LaMn2 (space group Fd-3m) / SOGGA (remark: not the ground state) / mean density of states in a window of roughly ±0.4 eV centred on EF 1.195 states/eV per atom / spin polarization near the Fermi level -8.00 % / largest local spin magnetic moment μ_spin 2.090 μB / E_MCA (positive: easy axis, negative: easy plane) 0.000 meV per atom / magnetocrystalline anisotropy energy density (positive for an easy axis) 0.000 MJ/m³ / orbital moment m_orb of the most strongly magnetic element -0.008 μB
hexagonal close-packed Lu / HSE06 / mean density of states in a window of roughly ±0.4 eV centred on EF 1.350 states/eV per atom